At the HSE06 level, a threefold-coordinated Ga atom with one dangling bond and three N neighbours, near the interface between SiO2 and the polar faces of Al0.25Ga0.75N (0.6 Å into the Al0.25Ga0.75N from interface 1, the metal face, (0001), of Al0.25Ga0.75N against SiO2, total charge 0, reaction: among the atoms of Ga-H + HF, a step that breaks Ga-H and O-H and forms Al-F, Ga-O, Ga-O and H-H) (remark: one path at one site in one model; may include a change elsewhere in the stack; not checked against measurements) shows an energy of reaction (final minus initial state) of 0.60 eV.
According to r²SCAN, an As dangling bond (backed by one As, one Ga and one In) near the interface of Al2O3 on As-terminated In0.5Ga0.5As(001) (1.4 Å into the In0.5Ga0.5As from interface 2, the lower As-terminated (001) face of In0.5Ga0.5As against Al2O3, total charge 0, reaction: As-F + H2O → As-OH + HF) (remark: one path at one site in one model; the end was held apart, and is no minimum; the path dips below its end; the end differs between HSE06 and r2SCAN; not checked against measurements) has an energy of reaction (final minus initial state) of 1.12 eV.
According to HISS, an O vacancy near the SiO2/Si0.75Ge0.25(001) interface, with Si0.75Ge0.25 strained to Si (0.9 Å into the Si0.75Ge0.25 from interface 1, total charge 0, reaction: among the atoms of Si-Si + NH3, a step that breaks N-H and forms Si-H) (remark: one path at one site in one model; not checked against measurements) has an energy of reaction (final minus initial state) of -0.55 eV.
According to HISS, a regular Al-O bond near the interface of amorphous Al2O3 on amorphous SiO2 (0.1 Å into the amorphous Al2O3 from interface 2, total charge 0, reaction: Al-O + H2 → Al-H + H-O) (remark: one path at one site in one model; the bonds that change differ from those named; not checked against measurements) has an energy of reaction (final minus initial state) of 0.88 eV.
At the HISS level, oxygen vacancy near the a-Y2O3/a-SiO2 interface (1.3 Å into the amorphous Y2O3 from interface 1, total charge 0, reaction: among the atoms of the O vacancy + H2, a step that breaks Y-O, Y-H, Y-O and Y-H and forms Y-H, Y-O, Y-H and Y-H) (remark: one path at one site in one model; an end point may not be fully relaxed; the path dips below its end; not checked against measurements) shows an energy of reaction (final minus initial state) of 0.19 eV.
At the r²SCAN level, an unbroken Si-O bond near the SiO2-on-Si(001) interface (0.7 Å into the amorphous SiO2 from interface 1, total charge 0, reaction: among the atoms of Si-O + HF, a step that breaks F-H and forms Si-F and O-H) (remark: one path at one site in one model; the reactants have a lower arrangement; not checked against measurements) shows an energy of reaction (final minus initial state) of 0.55 eV.
According to LC-ωPBE, threefold-coordinated Si atom bonded to two Si and one O, close to the HfO2/Si(001) interface (0.6 Å into the Si from interface 2, the lower (001) face of Si against HfO2, total charge 0, reaction: Si• + H2O → Si-OH + H) (remark: one path at one site in one model; the released atom ends up bonded, not free; an end point may not be fully relaxed; the path dips below its start; not checked against measurements) has an energy of reaction (final minus initial state) of -0.39 eV.
At the HISS level, N vacancy close to the GaN(0001)/Al2SiO5 interface (4.1 Å into the GaN from interface 1, the Ga face, (0001), of GaN against Al2SiO5, total charge +1, reaction: the N vacancy + H2 → 2 H on its cations) (remark: one path at one site in one model; the H2 is bound to the site; not checked against measurements) shows an energy of reaction (final minus initial state) of -2.00 eV.
At the r²SCAN level, threefold-coordinated Ge atom bonded to two Ge and one O, close to the SiO2/Ge(001) interface (0.6 Å into the Ge from interface 1, total charge 0, reaction: Ge• + HCl → Ge-Cl + H) (remark: one path at one site in one model; the released atom ends up bonded, not free; an end point may not be fully relaxed; may include a change elsewhere in the stack; the path dips below its start; not checked against measurements) shows an energy of reaction (final minus initial state) of 0.59 eV.
At the HSE06 level, a regular Al-O bond near the interface of Al2O3 on Ge(001) (0.9 Å into the amorphous Al2O3 from interface 1, the upper (001) face of Ge against Al2O3, total charge 0, reaction: Al-O + HF → Al-F + H-O) (remark: one path at one site in one model; the end is hardly a minimum; not checked against measurements) shows an energy of reaction (final minus initial state) of 1.03 eV.
According to HSE06+D3(BJ), a singly coordinated O bonded to one Al near the a-Al2O3/monolayer MoS2 interface (0.9 Å into the amorphous Al2O3 from interface 2, total charge 0, reaction: O-H → bare O + H on a nearby anion) (remark: one path at one site in one model; the atom ends bonded to another, not bare; not checked against measurements) has an energy of reaction (final minus initial state) of 3.39 eV.
At the r²SCAN level, an ordinary Hf-O bond near the o-phase Hf0.5Zr0.5O2(100)/a-Al2O3 interface (0.0 Å into the amorphous Al2O3 from interface 1, total charge 0, reaction: among the atoms of Hf-O + H2O, a step that breaks Al-O, Al-O, Al-O and O-H and forms Zr-O, Hf-O, Al-O, Al-O, Al-O and O-H) (remark: one path at one site in one model; not checked against measurements) shows an energy of reaction (final minus initial state) of 0.08 eV.
According to HSE06, an O vacancy near the interface of HfSiO4 on Si(001) (2.7 Å into the amorphous HfSiO4 from interface 1, the upper (001) face of Si against HfSiO4, total charge 0, reaction: the O vacancy + H2 → 2 H on its cations) (remark: one path at one site in one model; an end point may not be fully relaxed; the path dips below its end; the end differs between HSE06 and r2SCAN; not checked against measurements) has an energy of reaction (final minus initial state) of -0.77 eV.
At the HISS level, an O-vacancy defect close to the Al2O3-on-GaAs(001) interface (GaAs termination: As) (1.8 Å into the amorphous Al2O3 from interface 1, the upper As-terminated (001) face of GaAs against Al2O3, total charge 0, reaction: the O vacancy + H2 → 2 H on its cations) (remark: one path at one site in one model; not checked against measurements) shows an energy of reaction (final minus initial state) of -0.67 eV.
At the r²SCAN+rVV10 level, an ordinary germanium-germanium bond near the boundary between nitridated GeO2 and the Ge(001) surface (1.1 Å into the Ge from interface 2, total charge 0, reaction: among the atoms of Ge-Ge + NH3, a step that breaks Ge-N, Ge-Ge and N-H and forms Ge-H, Ge-H, Ge-O and Ge-N) (remark: one path at one site in one model; an end point may not be fully relaxed; the path dips below its start; not checked against measurements) shows an energy of reaction (final minus initial state) of 0.74 eV.
At the HISS level, an N vacancy near the interface of HfO2 on GaN(0001) (6.2 Å into the GaN from interface 2, the N face, (000-1), of GaN against HfO2, total charge +2, reaction: H in the N vacancy → the vacancy + H on a nearby anion) (remark: one path at one site in one model; an end point may not be fully relaxed; the path dips below its end; the products have a lower arrangement; not checked against measurements) shows an energy of reaction (final minus initial state) of 1.57 eV.